According to r2SCAN, a Pt₈PdAl₂(001) slab (#12) (17.8 Å thick) has a mean nearest-neighbour (NN) spacing of 2.611 Å, a film thickness t from the outermost nuclear positions of 17.14 Å and a shortest interatomic contact of 2.505 Å.